- CaF2-type NiSi₂, (001) single crystal, transport along [110], fully diffuse surface scattering (p = 0): r2SCAN + a Boltzmann size-effect model (remark: not checked against measurements; its bulk resistivity comes from a calculation that missed its lab check) square-wire resistivity at 295 K and 5 nm linewidth 43.3 μΩ·cm, square-wire resistivity at 295 K and 10 nm linewidth 27.1 μΩ·cm, square-wire resistivity at 295 K and 20 nm linewidth 19.0 μΩ·cm